DFT results

Task: estimate the PET-OMat-S+D3(BJ) (machine-learned potential) result for Li3ClI2 (space group Imm2) (-1.5% biaxial strain in the (001) plane).
Answer: E_strained − E_unstrained 0.696 meV atom⁻¹ and average in-plane stress (tensile positive) -0.280 GPa

Q: What does LDA give for monoclinic Cs2Cd2SSe2 (space group C2/m, #12) ((100) in-plane biaxial strain of +2%)?
A: The E_strained − E_unstrained is 3.308 meV atom⁻¹ and the average in-plane stress (tensile positive) is 0.816 GPa.